Calculations on the band of the Si-O stretch of OH bonded to Si (mixed with the bend of OH bonded to Si; motion of the slab's own bonds; the higher in wavenumber of 2 such; one mode per cell) at the reacting site before the step O-SiMe3* + SiH2(NEt2)2 → O-SiH2(NEt2)* + SiMe3(NEt2) (earlier: SiMe3(NMe2) binds at O-H and loses NMe2 as HNMe2) on (101) surface of α-cristobalite SiO2 with 4.9 Q³ silanols/nm² (cell area 1.6 nm²) with PBEsol yield an average bond length for the stretching mode of 1.643 Å.
With r2SCAN+rVV10, we obtain for the etch step *RuF2 + *F → RuF3(g) (the Ru is an adatom, and takes F from the terrace) on Ru(10-10) with 4.4 F per nm² on its terrace (0.92 nm² cell) (remark: its electronic state is in doubt; r2SCAN+rVV10's magnetism here may be an artefact) a Bader charge on the reacting F atom in the transition state of -0.64 e.
Calculations on C2H2 adsorbed on Co/Si-terminated CoSi2(110) with rev-vdW-DF2 yield a minimum adsorbate–surface C–Si distance of 1.88 Å, a minimum adsorbate–surface C–Co distance of 2.07 Å, an adsorbate C–H bond length of 1.10 Å and an adsorbate C–C bond length of 1.41 Å.
Calculations on the decomposition of surface-bound CCH2CHCC to surface-bound CCHCHCC and hydrogen adatom on Ir(100) with rev-vdW-DF2 (remark: this method missed its lab check) yield an Ea from the adsorbed reactant of 0.83 eV.